Q: What does DD-r2SCAN give for O on P's site next to Zn on Ga's site in zinc-blende GaP [F-43m] (in its lowest form at each charge) (remark: not checked against measurements)?
A: The V$_{rel}$ (q = 0) is -12.5 Å3, the rate of change of formation energy with (001) in-plane biaxial tensile strain at charge 0 is 81 meV/%, the lowest slope of formation energy vs. tensile strain among defect orientations, uniaxial stress along [110], charge 0 is 14 meV/% and the strain derivative of the defect formation energy for uniaxial stress along [110] (tensile strain positive), charge state 0, maximum over defect orientations is 66 meV/%.

Q: What does ωB97M-V/SMD//B3LYP-D4 give for HF-mediated Si–Ge bond scission in the SiGe model cluster Si(GeH$_3$)(SiH$_3$)(OH)-GeH$_3$ in water (3 added explicit waters, c(etchant) = 1 mol/L, along the associative path) (remark: this method missed its lab check; ωB97M-V's barriers for Ge and SiGe are far above those from measured etch rates)?
A: The ΔG‡ at 25 °C (maximum rise in G from the reactants or any prior minimum) is 72.0 kJ mol⁻¹, the log10 k (Eyring, per bond, k in s⁻¹, 25 °C, 1 M etchant) is 0.2 and the log k$_2$ (Eyring, per bond, k$_2$ in M⁻¹ s⁻¹, 25 °C, infinite dilution) is 0.2.